Computed values

Within optB88-vdW, triclinic ScCuBrI₃ (P1) (remark: doubtful: it includes the strain energy of another functional's geometry) is found to have an E_form of -1.42 eV per atom.
rhombohedral CdHfO₃ (cadmium hafnate) (R3̄) was studied in DFT-PBEsol, where its E_form equals -2.61 eV per atom.
Within DFT-PBEsol, trigonal IrNiCsCl₆ (P312) is found to have an E_form of -0.93 eV per atom.
rhombohedral GaIn₆As₇ (R3) was studied in DFT-HSE06, where its E_form equals -0.38 eV per atom.
NbTa3C2 (C2/m) was studied in DFT-PBEsol, where its E_form equals -0.63 eV per atom.
Within PET-OMat-S (machine-learned potential), HfSe2 (Pnma) (remark: doubtful: it includes the strain energy of another functional's geometry) is found to have an E_form of -1.08 eV per atom.
Within AM05, tetragonal Ru₂V₃ (P4/mmm) (remark: doubtful: it includes the strain energy of another functional's geometry) is found to have an E_form of -0.25 eV per atom.
rhombohedral Bi₂RuKO₆ (R3) was studied in SevenNet-l3i5 (machine-learned potential), where its E_form equals -1.16 eV per atom.
tetragonal TaCd₂ScO₆ (P4/mmm) was studied in DFT (LDA) (remark: doubtful: it includes the strain energy of another functional's geometry), where its E_form equals -2.47 eV per atom.
Within PET-OMat-S (machine-learned potential), tetragonal RuW₆Ta (P4/mmm) is found to have an E_form of 0.04 eV per atom.
rhombohedral ZrSHCl (R3m) was studied in DFT-r2SCAN (remark: doubtful: it includes the strain energy of another functional's geometry), where its E_form equals -1.54 eV per atom.
Within r²SCAN+D3(BJ), trigonal SbSeBr (antimony selenobromide) (P3m1) (ordered P3m1 structure with 25% unlike-atom pairs) is found to have an E_form of -0.38 eV per atom.
monoclinic Ga₂Mn₂Y₂B (C2/m) was studied in DFT-r2SCAN, where its E_form equals -0.28 eV per atom.
Within vdW-DF2, rhombohedral CuSiAsS (R3m) is found to have an E_form of -0.34 eV per atom.
LiScRhSb (F-43m) was studied in DFT-r2SCAN, where its E_form equals -0.95 eV per atom.
Within DFT-PBEsol, tetragonal PbAgNi₂ (P4/mmm) is found to have an E_form of 0.20 eV per atom.
orthorhombic HgFe₅ (Cmmm) was studied in BEEF-vdW (remark: doubtful: it includes the strain energy of another functional's geometry), where its E_form equals 0.32 eV per atom.
CoNi7Si2 (I4/mmm) was studied in MACE-MPA-0 (machine-learned potential) (remark: not the ground state), where its E_form equals -0.21 eV per atom.
BaAu2HfSe4 (I222) was studied in DFT (LDA) (remark: doubtful: it includes the strain energy of another functional's geometry), where its E_form equals -0.94 eV per atom.
Within SOGGA, PbSn2HgTe4 (Imma) (Imma order with 62% unlike pairs) (remark: doubtful: it includes the strain energy of another functional's geometry) is found to have an E_form of -0.21 eV per atom.
Within vdW-DF-cx, MgHfZnCd (Cm) (remark: doubtful: it includes the strain energy of another functional's geometry) is found to have an E_form of -0.07 eV per atom.
Within DFT-HSE06, monoclinic SnZrCa₂PN₃ (Pm) (remark: doubtful: it includes the strain energy of another functional's geometry) is found to have an E_form of -0.80 eV per atom.
orthorhombic RuAu₃F₇ (Imm2) was studied in DFT-HSE06 (remark: doubtful: it includes the strain energy of another functional's geometry), where its E_form equals -1.03 eV per atom.
tetragonal Hg₂Os₂LaC (P4/mmm) was studied in OFR2, where its E_form equals 0.08 eV per atom.